rhombohedral As4S10 (space group R3c, #161) by r²SCAN => shear modulus G 2 GPa, Young's modulus E 5 GPa